Calculated properties

We ran PBEsol, at 300 K with vibrations on HoAgCdZn in F4̄3m, #216 and found that its V(300 K) from PBEsol including phonons is 19.46 A^3/atom.
When RhSi (Pnma) is measured, the density is 8.071 g/cm³ (MnP type, X-ray density). We ran r2SCAN on RhSi (rhodium silicide) in Pnma, #62 and found that its density ρ is 7.96 g/cc, its E_hull (compound itself excluded from the hull) is -49 meV/atom, its atomisation energy per atom is 5.90 eV per atom and its electronic DOS g(E_F) is 0.27 per eV per atom.
We ran PBEsol on SrPdO₂ in P4/mmm, #123 and found that its magnetic moment is 0.00 μB per atom.
We ran r2SCAN+rVV10 on CsLa₃O₂N₂ in Cm, #8 and found that its formation energy is -2.23 eV per atom.